Relaxed structures from a DFT study of these cases:
- an O vacancy with added 2 H near the interface of monoclinic HfO2(001) on amorphous SiO2
- an O vacancy near the interface of monoclinic HfO2(001) on amorphous SiO2

They can include metastable forms and reference structures, such as a clean host or a free molecule. Learned potentials proposed many of the starting structures, and made any amorphous part.

A periodic cell (H2Hf50O177Si39), relaxed in r2SCAN:
268
Lattice="11.4649 0 0 0.1224 11.5557 0 0 0 26.6217" pbc="T T T"
O 0.546 4.069 0.05
O 10.498 1.826 0.1
O 2.892 8.629 0.081
O 7.948 8.831 0.113
O 3.455 11.303 0.088
O 1.184 6.719 0.189
O 6.148 4.146 0.296
O 2.784 2.281 0.505
O 9.66 5.28 0.539
O 0.599 9.296 0.503
O 7.462 0.24 0.615
Hf 5.688 11.392 0.679
O 5.469 7 0.751
Hf 3.557 6.767 0.936
Hf 10.004 9.008 0.97
Hf 0.785 2.223 1.22
Hf 7.757 4.485 1.232
Hf 9.129 0.781 1.399
Hf 4.726 3.177 1.38
Hf 2.414 10.084 1.546
Hf 0.144 5.575 1.58
O 3.613 4.888 1.744
Hf 6.831 7.98 1.677
O 1.199 0.304 1.773
O 8.312 2.682 1.8
O 5.859 9.719 1.885
O 10.639 7.346 1.995
O 5.479 1.437 2.358
O 10.136 10.683 2.392
O 0.92 3.763 2.542
O 7.756 6.156 2.458
O 3.298 8.344 2.561
O 10.82 1.739 2.739
O 8.622 8.663 2.72
O 6.301 4.015 2.819
O 1.685 6.267 2.817
O 3.861 10.958 2.779
O 3.55 2.845 3.23
O 10.344 5.114 3.238
O 8.148 0.554 3.281
O 1.254 9.729 3.269
O 5.898 7.574 3.496
Hf 7.148 2.289 3.684
Hf 2.627 4.612 3.695
Hf 9.503 6.965 3.708
Hf 4.843 9.344 3.747
Hf 0.344 11.551 3.653
Hf 3.98 1.046 4.029
Hf 1.78 7.926 4.126
Hf 8.673 10.296 4.094
Hf 10.866 3.347 4.155
Hf 6.326 5.681 4.172
O 1.943 0.781 4.411
O 8.859 3.035 4.501
O 4.328 5.385 4.473
O 6.66 10.028 4.454
O 11.233 7.564 4.554
O 5.872 1.31 5.033
O 10.554 10.546 5.042
O 1.319 3.631 5.103
O 8.229 5.923 5.115
O 3.656 8.243 5.159
O 11.157 1.464 5.34
O 4.379 10.721 5.349
O 6.605 3.775 5.389
O 2.068 6.073 5.41
O 8.952 8.383 5.37
O 3.602 2.038 5.91
O 1.371 8.966 5.922
O 8.287 11.292 5.927
O 10.504 4.366 5.966
O 5.962 6.583 6.055
Hf 1.598 1.732 6.29
Hf 8.485 4.048 6.348
Hf 10.855 8.618 6.338
Hf 6.285 10.957 6.299
Hf 3.931 6.351 6.377
Hf 9.91 0.413 6.71
Hf 5.324 2.742 6.721
Hf 3.114 9.65 6.745
Hf 0.781 5.057 6.786
Hf 7.705 7.343 6.787
O 2.147 11.444 7.048
O 8.972 2.231 7.131
O 4.37 4.527 7.141
O 6.713 9.117 7.099
O 11.301 6.84 7.209
O 10.886 10.274 7.642
O 6.216 1.043 7.659
O 1.663 3.345 7.722
O 8.58 5.647 7.77
O 4.01 7.949 7.771
O 4.785 10.518 7.938
O 0.105 1.286 7.958
O 7.024 3.622 8.004
O 2.446 5.918 8.031
O 9.352 8.193 8.027
O 8.828 0.081 8.518
O 2.019 9.301 8.508
O 4.29 2.427 8.557
O 11.168 4.704 8.632
O 6.675 7.031 8.691
Hf 7.915 1.871 8.912
Hf 5.669 8.803 8.947
Hf 1.1 11.112 8.889
Hf 3.323 4.203 8.973
Hf 10.228 6.508 9.056
Hf 4.704 0.591 9.298
Hf 9.378 9.834 9.35
Hf 0.163 2.885 9.384
Hf 7.113 5.202 9.441
Hf 2.495 7.553 9.452
O 2.711 0.253 9.691
O 7.391 9.538 9.723
O 9.639 2.441 9.873
O 5.109 4.886 9.86
O 0.519 7.141 9.866
O 11.256 10.125 10.2
O 6.592 0.843 10.257
O 2.033 3.158 10.327
O 8.974 5.378 10.409
O 4.428 7.727 10.408
O 5.136 10.227 10.516
O 0.468 0.987 10.559
O 7.34 3.292 10.556
O 2.84 5.575 10.604
O 9.678 7.918 10.72
O 4.325 1.596 11.108
O 2.099 8.865 11.098
O 8.964 10.963 11.13
O 11.255 3.853 11.272
O 6.719 6.121 11.532
Hf 2.316 1.226 11.564
Hf 9.22 3.623 11.613
Hf 4.713 5.913 11.613
Hf 7.055 10.46 11.604
Hf 0.096 8.263 11.672
Hf 6.134 2.196 11.81
Hf 10.747 11.536 11.835
Hf 3.835 9.486 11.906
Hf 1.563 4.575 12.031
O 1.445 6.814 12.409
Hf 8.424 7.036 12.379
O 7.524 8.76 12.373
O 2.998 11.15 12.383
O 5.017 3.86 12.48
O 10.973 9.831 12.7
O 9.634 1.658 12.784
O 7.208 0.659 12.879
O 2.573 2.899 12.919
O 3.926 7.767 13.043
O 7.609 3.063 13.086
O 9.367 4.944 13.108
O 5.441 10.52 13.084
O 0.676 0.707 13.173
O 3.272 5.417 13.245
O 10.508 7.082 13.164
Si 2.627 6.891 13.514
Si 4.042 3.141 13.596
O 4.788 1.613 13.682
Si 8.254 1.683 13.652
O 0.495 4.791 13.666
Si 10.608 5.601 13.948
Si 5.02 0.034 14.265
O 1.511 9.876 14.254
O 8.129 6.97 14.366
Si 0.784 11.348 14.496
O 1.971 7.388 14.907
O 10.714 11.114 15.034
O 4.117 3.709 15.072
O 3.899 11.023 15.09
O 8.236 1.585 15.272
O 6.148 0.157 15.405
Si 1.447 8.803 15.472
O 10.436 5.428 15.555
O 8.833 9.232 15.586
O 1.493 0.372 15.784
H 3.733 6.483 15.808
Si 8.235 7.71 15.775
O 11.378 8.72 15.941
Si 10.243 9.887 16.005
Si 6.947 1.265 16.252
Si 2.869 11.022 16.319
O 6.756 7.747 16.419
O 6.077 2.617 16.486
Si 4.715 3.489 16.558
O 2.394 9.48 16.618
O 9.119 7.016 16.978
Si 10.319 5.938 17.086
O 4.982 4.948 17.189
Si 4.01 6.276 17.209
O 3.522 2.744 17.343
O 10.185 10.46 17.499
O 3.385 0.124 17.639
O 0.252 6.621 17.551
O 7.291 0.654 17.706
O 4.638 7.651 17.81
Si 6.162 8.205 17.839
O 6.431 9.784 17.93
O 2.711 5.943 18.116
Si 3.104 1.563 18.344
O 10.06 4.796 18.256
O 1.54 1.638 18.706
Si 1.305 6.391 18.757
Si 7.096 10.997 18.761
Si 10.1 10.598 19.095
O 6.785 7.536 19.18
H 5.245 5.473 19.314
O 10.755 0.383 19.532
O 8.516 10.641 19.473
O 4.056 1.703 19.631
O 1.476 7.745 19.61
Si 10.779 4.431 19.701
O 0.723 5.233 19.726
O 10.849 9.359 19.829
Si 0.422 1.479 19.869
O 11.09 2.87 19.935
O 5.973 11.324 19.873
Si 6.213 6.28 20.026
O 7.481 5.355 20.376
O 1.872 10.18 20.448
Si 0.82 8.935 20.459
Si 4.876 0.775 20.668
O 9.895 4.844 21.002
O 1.223 1.047 21.236
O 5.464 6.739 21.411
O 5.925 1.697 21.471
O 3.72 0.037 21.569
Si 8.419 4.966 21.622
Si 2.237 11.276 21.601
O 5.273 4.143 21.976
O 0.607 8.5 22.014
O 7.821 3.554 22.228
Si 6.309 2.961 22.38
Si 5.057 5.653 22.538
O 8.355 6.159 22.745
O 1.751 10.621 23.027
O 3.564 5.779 23.08
Si 0.779 9.336 23.389
O 6.019 5.807 23.831
O 6.068 2.416 23.896
O 10.799 9.803 23.926
Si 7.409 6.574 24.013
O 10.13 0.686 24.322
O 7.122 8.138 24.267
O 11.253 2.965 24.411
O 1.714 4.675 24.357
Si 3.233 5.151 24.545
O 8.295 10.382 24.487
O 3.531 1.403 24.582
O 1.353 8.397 24.578
O 10.703 5.474 24.759
Si 9.822 10.743 24.788
Si 4.813 2.398 24.892
O 4.152 3.861 24.916
Si 0.34 4.343 25.062
Si 11.097 1.592 25.201
Si 7.284 9.395 25.294
O 8.133 5.996 25.353
O 1.128 1.04 25.666
O 3.473 6.202 25.692
O 5.952 10.185 25.711
Si 9.689 6.193 25.788
Si 2.761 1.07 25.974
O 10.14 7.706 25.997
Si 1.392 8.205 26.178
O 5.22 1.808 26.367
O 9.989 10.746 26.407

A periodic cell (H2Hf50O177Si39, charge +2), relaxed in r2SCAN:
268
Lattice="11.4649 0 0 0.1224 11.5557 0 0 0 26.6217" pbc="T T T"
O 0.577 4.064 0.042
O 10.501 1.836 0.087
O 2.908 8.631 0.094
O 7.959 8.839 0.126
O 3.462 11.296 0.093
O 1.216 6.715 0.208
O 6.105 4.135 0.279
O 2.791 2.265 0.51
O 0.605 9.286 0.508
O 7.463 0.247 0.602
O 9.681 5.247 0.585
Hf 5.694 11.383 0.626
O 5.499 6.969 0.767
Hf 3.58 6.757 0.906
Hf 10.012 8.998 0.962
Hf 0.788 2.217 1.204
Hf 7.727 4.493 1.195
Hf 9.133 0.782 1.378
Hf 4.701 3.164 1.353
Hf 0.157 5.569 1.575
Hf 2.416 10.078 1.551
O 3.586 4.882 1.74
Hf 6.836 7.995 1.674
O 1.195 0.292 1.783
O 8.291 2.688 1.782
O 5.835 9.72 1.875
O 10.655 7.345 2.01
O 5.468 1.437 2.348
O 10.139 10.684 2.405
O 0.921 3.755 2.541
O 7.762 6.153 2.456
O 3.294 8.332 2.576
O 10.815 1.74 2.73
O 8.627 8.663 2.721
O 6.293 4.026 2.801
O 3.842 10.95 2.805
O 1.666 6.264 2.854
O 3.547 2.84 3.243
O 8.148 0.554 3.274
O 10.363 5.117 3.262
O 1.258 9.721 3.304
O 5.911 7.58 3.508
Hf 7.138 2.285 3.641
Hf 0.335 11.541 3.639
Hf 2.622 4.605 3.683
Hf 9.507 6.956 3.692
Hf 4.833 9.333 3.738
Hf 3.974 1.039 4.016
Hf 10.861 3.338 4.133
Hf 6.328 5.677 4.142
Hf 1.777 7.914 4.135
Hf 8.674 10.296 4.077
O 1.937 0.78 4.417
O 6.654 10.042 4.443
O 8.85 3.037 4.49
O 4.325 5.399 4.46
O 11.23 7.565 4.58
O 5.865 1.299 5.028
O 1.309 3.608 5.11
O 8.223 5.914 5.114
O 10.556 10.524 5.062
O 3.652 8.229 5.175
O 11.143 1.451 5.333
O 6.588 3.767 5.37
O 2.061 6.048 5.431
O 8.936 8.373 5.369
O 4.363 10.691 5.372
O 3.599 1.998 5.942
O 8.286 11.283 5.931
O 10.497 4.357 5.976
O 1.382 8.907 6.016
O 5.964 6.558 6.064
Hf 1.592 1.711 6.268
Hf 8.475 4.05 6.312
Hf 3.941 6.343 6.345
Hf 10.843 8.613 6.333
Hf 6.285 10.956 6.273
Hf 9.907 0.414 6.689
Hf 5.33 2.732 6.69
Hf 0.765 5.037 6.764
Hf 7.701 7.34 6.761
Hf 3.127 9.636 6.76
O 2.096 11.389 7.045
O 8.967 2.235 7.123
O 4.332 4.5 7.12
O 6.682 9.1 7.085
O 11.305 6.828 7.24
O 6.218 1.038 7.657
O 1.658 3.34 7.726
O 10.893 10.273 7.673
O 8.571 5.651 7.774
O 3.997 7.923 7.787
O 4.777 10.516 7.947
O 0.095 1.293 7.951
O 7.01 3.631 7.982
O 2.434 5.906 8.047
O 9.352 8.199 8.013
O 8.841 0.104 8.513
O 4.338 2.442 8.585
O 11.175 4.702 8.671
O 6.667 7.041 8.713
O 2.099 9.311 8.733
Hf 7.911 1.882 8.882
Hf 3.313 4.157 8.934
Hf 5.67 8.804 8.922
Hf 1.087 11.112 8.879
Hf 10.227 6.506 9.039
Hf 4.711 0.587 9.275
Hf 9.382 9.852 9.307
Hf 0.154 2.862 9.365
Hf 7.104 5.197 9.402
Hf 2.469 7.442 9.407
O 2.699 0.352 9.602
O 7.395 9.604 9.663
O 5.057 4.925 9.838
O 9.63 2.441 9.891
O 0.483 7.174 9.95
O 6.595 0.859 10.257
O 2.054 3.087 10.316
O 11.272 10.088 10.25
O 8.959 5.389 10.407
O 0.459 0.968 10.541
O 7.315 3.311 10.532
O 4.354 7.754 10.456
O 5.168 10.226 10.508
O 2.743 5.562 10.64
O 9.566 7.969 10.697
O 8.979 10.995 11.1
O 4.328 1.51 11.155
O 11.281 3.757 11.329
Hf 2.324 1.144 11.523
O 6.681 6.081 11.521
O 2.074 8.476 11.525
Hf 7.09 10.527 11.542
Hf 9.212 3.654 11.599
Hf 4.7 5.891 11.601
Hf 11.314 8.399 11.682
Hf 6.132 2.22 11.792
Hf 10.597 0.085 11.853
Hf 1.614 4.432 11.982
Hf 4.072 9.441 11.996
O 2.859 10.893 12.088
O 7.375 8.764 12.295
Hf 8.308 7.056 12.351
O 4.944 3.842 12.477
O 1.629 7.436 12.479
O 9.63 1.687 12.847
O 10.864 9.942 12.76
O 7.201 0.707 12.881
O 2.543 2.833 12.937
O 7.607 3.115 13.052
O 9.45 4.97 13.077
O 10.4 7.224 13.149
O 4.152 7.715 13.141
O 5.442 10.568 13.078
O 0.726 0.652 13.155
O 3.187 5.472 13.176
O 0.625 5.293 13.45
Si 4.016 3.087 13.617
O 4.762 1.594 13.713
Si 8.226 1.744 13.682
Si 2.816 6.958 13.658
Si 10.614 5.747 13.9
Si 5.039 0.044 14.312
O 7.999 6.921 14.298
O 1.543 9.822 14.267
Si 0.805 11.296 14.494
O 4.028 3.741 15.05
O 2.222 7.384 15.074
O 3.906 10.959 15.053
O 10.767 11.058 15.101
O 8.166 1.695 15.296
O 6.16 0.186 15.431
O 10.521 5.467 15.488
Si 1.522 8.791 15.535
O 8.889 9.115 15.472
O 1.542 0.411 15.712
Si 8.137 7.673 15.711
O 11.432 8.615 15.882
Si 10.273 9.768 15.982
Si 6.885 1.35 16.29
O 6.664 7.877 16.31
Si 2.889 11.071 16.31
O 5.952 2.668 16.481
Si 4.601 3.577 16.564
O 2.372 9.565 16.682
O 8.94 6.859 16.881
Si 10.216 5.885 17.046
O 4.855 5.063 17.115
O 3.411 2.865 17.378
O 10.142 10.243 17.495
O 3.453 0.238 17.557
O 11.494 6.683 17.625
O 7.224 0.727 17.732
O 4.514 7.674 17.678
Si 6.019 8.284 17.726
O 6.258 9.875 17.844
O 2.508 6.008 17.955
Si 4.11 6.147 18.098
O 9.987 4.687 18.156
Si 3.049 1.617 18.331
O 1.48 1.558 18.657
Si 1.152 6.376 18.742
Si 6.996 11.018 18.726
O 6.674 7.603 19.029
Si 10.015 10.498 19.077
O 10.685 0.296 19.435
O 8.416 10.577 19.392
H 4.503 5.821 19.46
O 3.988 1.741 19.622
Si 10.701 4.338 19.619
O 0.649 5.131 19.639
O 1.369 7.675 19.66
Si 0.338 1.396 19.804
O 10.99 2.778 19.847
O 10.735 9.296 19.895
O 5.904 11.338 19.867
O 1.785 10.12 20.441
O 7.499 5.695 20.515
Si 0.726 8.883 20.497
Si 6.793 7.154 20.564
Si 4.793 0.788 20.652
O 9.847 4.782 20.923
O 1.119 0.989 21.186
H 7.563 8.17 21.285
O 5.387 6.899 21.381
O 3.633 0.025 21.52
O 5.824 1.714 21.463
Si 8.425 4.991 21.635
Si 2.158 11.24 21.57
O 5.232 4.215 21.853
O 7.75 3.571 22.097
O 0.547 8.46 22.055
Si 6.231 3.017 22.303
Si 5.052 5.719 22.439
O 8.485 6.054 22.891
O 3.578 5.823 23.047
O 1.706 10.604 23.016
Si 0.758 9.314 23.409
O 6.05 5.79 23.728
O 6.023 2.507 23.841
O 10.792 9.779 23.981
Si 7.437 6.504 24.064
O 10.136 0.682 24.324
O 1.697 4.777 24.338
O 7.176 8.077 24.302
O 11.322 2.951 24.395
Si 3.237 5.194 24.505
O 8.293 10.374 24.492
O 3.517 1.403 24.567
O 1.364 8.384 24.59
O 10.663 5.429 24.784
Si 9.817 10.747 24.8
Si 4.789 2.423 24.858
O 4.095 3.871 24.91
Si 0.357 4.346 25.052
Si 11.114 1.589 25.19
Si 7.301 9.366 25.29
O 8.087 5.931 25.46
O 1.131 1.023 25.69
O 3.514 6.235 25.662
O 5.957 10.146 25.697
Si 9.673 6.146 25.826
Si 2.769 1.06 25.965
O 10.12 7.663 26.027
Si 1.412 8.199 26.185
O 5.214 1.804 26.327
O 9.982 10.756 26.426

A periodic cell (H2Hf50O177Si39, charge +2), relaxed in r2SCAN:
268
Lattice="11.4649 0 0 0.1224 11.5557 0 0 0 26.6217" pbc="T T T"
O 10.508 1.813 0.11
O 0.499 4.082 0.065
O 2.884 8.649 0.104
O 7.919 8.818 0.092
O 3.466 11.343 0.078
O 1.165 6.743 0.19
O 6.183 4.17 0.295
O 2.801 2.311 0.503
O 9.605 5.315 0.481
O 0.582 9.314 0.504
O 7.458 0.248 0.627
Hf 5.667 11.407 0.699
O 5.426 6.991 0.776
Hf 3.51 6.781 1.004
Hf 9.987 9.005 0.97
Hf 0.794 2.231 1.221
Hf 7.785 4.481 1.259
Hf 9.145 0.773 1.407
Hf 4.738 3.193 1.381
Hf 0.121 5.58 1.577
Hf 2.413 10.109 1.551
Hf 6.815 7.974 1.67
O 1.201 0.314 1.773
O 8.312 2.665 1.802
O 3.62 4.884 1.754
O 5.854 9.717 1.878
O 10.626 7.345 1.991
O 5.48 1.44 2.347
O 10.141 10.675 2.399
O 0.917 3.772 2.546
O 7.748 6.158 2.467
O 3.294 8.354 2.575
O 10.82 1.74 2.738
O 8.608 8.662 2.712
O 6.301 4.008 2.824
O 1.698 6.274 2.789
O 3.873 10.967 2.767
O 3.556 2.845 3.231
O 10.316 5.102 3.21
O 8.151 0.548 3.287
O 1.26 9.736 3.276
O 5.894 7.574 3.498
Hf 7.148 2.28 3.691
Hf 2.623 4.607 3.695
Hf 9.49 6.966 3.708
Hf 4.844 9.344 3.749
Hf 0.34 11.552 3.659
Hf 3.976 1.047 4.032
Hf 1.776 7.926 4.133
Hf 8.673 10.291 4.097
Hf 10.864 3.344 4.154
Hf 6.322 5.678 4.174
O 1.943 0.781 4.411
O 8.859 3.031 4.5
O 4.325 5.385 4.472
O 6.659 10.028 4.454
O 11.231 7.554 4.553
O 5.869 1.304 5.033
O 10.557 10.541 5.05
O 1.317 3.623 5.105
O 8.227 5.919 5.118
O 3.655 8.24 5.162
O 11.154 1.461 5.339
O 4.374 10.716 5.349
O 6.606 3.77 5.392
O 2.062 6.067 5.404
O 8.95 8.378 5.367
O 3.602 2.03 5.919
O 1.371 8.954 5.938
O 8.287 11.286 5.934
O 10.503 4.374 5.958
O 5.961 6.577 6.058
Hf 1.597 1.729 6.289
Hf 8.485 4.046 6.348
Hf 10.852 8.611 6.34
Hf 6.286 10.954 6.297
Hf 3.932 6.347 6.37
Hf 9.911 0.409 6.711
Hf 5.328 2.738 6.72
Hf 3.119 9.648 6.746
Hf 0.779 5.05 6.784
Hf 7.706 7.335 6.786
O 2.135 11.432 7.043
O 8.975 2.228 7.135
O 4.367 4.52 7.139
O 6.713 9.11 7.097
O 11.312 6.838 7.223
O 6.219 1.038 7.661
O 1.664 3.342 7.725
O 10.888 10.266 7.652
O 8.582 5.641 7.776
O 4.006 7.941 7.773
O 4.784 10.513 7.935
O 0.103 1.286 7.957
O 7.023 3.618 8.006
O 2.446 5.909 8.034
O 9.355 8.186 8.027
O 8.837 0.078 8.53
O 2.027 9.299 8.54
O 4.302 2.427 8.567
O 11.162 4.695 8.634
O 6.676 7.024 8.695
Hf 7.918 1.866 8.91
Hf 5.674 8.795 8.937
Hf 1.094 11.114 8.881
Hf 3.333 4.194 8.967
Hf 10.231 6.5 9.058
Hf 4.709 0.583 9.291
Hf 9.386 9.822 9.349
Hf 0.166 2.881 9.382
Hf 7.112 5.194 9.44
Hf 2.498 7.525 9.435
O 2.708 0.267 9.668
O 7.398 9.534 9.72
O 9.644 2.431 9.886
O 5.103 4.894 9.864
O 0.52 7.115 9.901
O 11.273 10.108 10.217
O 6.597 0.833 10.258
O 2.046 3.148 10.328
O 8.973 5.379 10.424
O 4.423 7.725 10.409
O 5.143 10.216 10.506
O 0.469 0.984 10.555
O 7.342 3.287 10.558
O 2.828 5.585 10.625
O 9.668 7.927 10.722
O 4.327 1.563 11.119
O 2.105 8.801 11.13
O 8.973 10.939 11.141
O 11.272 3.838 11.288
O 6.72 6.111 11.546
Hf 2.323 1.201 11.55
Hf 9.223 3.615 11.615
Hf 4.721 5.909 11.633
Hf 7.056 10.459 11.593
Hf 0.091 8.279 11.678
Hf 10.625 0 11.832
Hf 6.139 2.188 11.806
Hf 3.887 9.434 11.905
Hf 1.603 4.551 12.004
O 2.967 11.078 12.32
Hf 8.423 7.036 12.357
O 7.502 8.748 12.374
O 5.009 3.84 12.477
O 1.477 6.913 12.52
O 10.975 9.849 12.722
O 9.63 1.637 12.807
O 7.196 0.645 12.876
O 2.566 2.88 12.916
O 4.005 7.715 13.044
O 7.612 3.05 13.089
O 9.387 4.934 13.11
O 10.509 7.093 13.129
O 5.411 10.498 13.068
O 0.679 0.666 13.166
O 3.274 5.399 13.26
Si 4.038 3.117 13.592
O 0.545 4.877 13.632
Si 2.703 6.889 13.601
O 4.771 1.587 13.688
Si 8.24 1.663 13.662
Si 10.62 5.625 13.917
Si 4.977 0.002 14.257
O 1.505 9.832 14.289
O 8.199 6.968 14.374
Si 0.769 11.315 14.498
O 2.161 7.39 15.041
O 4.116 3.692 15.067
O 3.836 11.014 15.062
O 10.715 11.069 15.069
O 8.184 1.543 15.28
O 6.115 0.069 15.388
O 10.497 5.439 15.518
Si 1.47 8.773 15.534
O 1.473 0.424 15.745
O 8.823 9.215 15.658
Si 8.308 7.665 15.807
O 11.372 8.646 15.924
Si 10.26 9.845 16.046
Si 6.898 1.178 16.246
Si 2.831 11.076 16.314
O 6.004 2.514 16.513
Si 4.695 3.465 16.546
O 6.836 7.569 16.475
O 4.43 8.452 16.663
O 2.234 9.603 16.719
O 9.236 7.007 16.996
Si 10.444 5.926 17.05
O 5.031 4.938 17.153
O 3.47 2.862 17.404
Si 5.793 8.309 17.421
O 0.42 6.553 17.499
O 10.224 10.416 17.543
O 3.388 0.22 17.589
O 7.233 0.505 17.673
O 10.168 4.758 18.171
O 6.522 9.527 18.158
Si 3.067 1.619 18.349
O 2.89 6.106 18.325
Si 4.421 5.679 18.446
O 1.508 1.681 18.723
O 5.484 7.065 18.713
Si 1.368 6.427 18.805
Si 7.083 10.914 18.803
Si 10.102 10.628 19.13
O 10.73 0.437 19.539
O 8.517 10.656 19.515
O 4.035 1.718 19.624
H 4.654 4.878 19.637
O 1.439 7.802 19.617
Si 10.79 4.464 19.666
O 0.741 5.267 19.747
Si 0.402 1.521 19.903
O 10.828 9.409 19.91
O 5.928 11.297 19.864
O 11.086 2.925 20.017
O 7.306 5.753 20.222
Si 6.311 7.022 20.237
H 6.975 8.307 20.375
Si 0.811 8.981 20.498
O 1.869 10.217 20.47
Si 4.857 0.787 20.655
O 9.746 4.983 20.797
O 1.212 1.08 21.258
O 5.138 6.798 21.322
O 5.912 1.74 21.412
Si 8.283 5.17 21.418
O 3.714 0.069 21.583
Si 2.229 11.313 21.625
O 5.104 4.174 21.913
O 7.664 3.76 21.979
O 0.63 8.515 22.042
Si 6.222 3.051 22.282
Si 4.922 5.679 22.486
O 8.274 6.341 22.566
O 3.48 5.824 23.132
O 1.744 10.658 23.051
Si 0.788 9.36 23.41
O 6.003 5.863 23.672
O 6.071 2.523 23.82
Si 7.378 6.652 23.904
O 10.8 9.802 23.948
O 7.042 8.19 24.231
O 10.135 0.684 24.328
O 11.184 2.988 24.423
O 1.725 4.589 24.406
O 8.29 10.386 24.481
O 3.565 1.463 24.577
Si 3.209 5.155 24.59
O 1.372 8.42 24.589
O 10.74 5.524 24.738
Si 9.816 10.747 24.79
Si 4.855 2.453 24.873
O 4.202 3.922 24.945
Si 0.313 4.345 25.071
Si 11.091 1.603 25.202
O 8.154 6.034 25.183
Si 7.261 9.417 25.285
O 1.145 1.092 25.651
O 3.412 6.216 25.741
Si 9.672 6.224 25.726
O 5.948 10.231 25.714
Si 2.779 1.114 25.957
O 10.124 7.733 25.982
Si 1.39 8.229 26.184
O 5.271 1.852 26.345
O 9.957 10.752 26.417
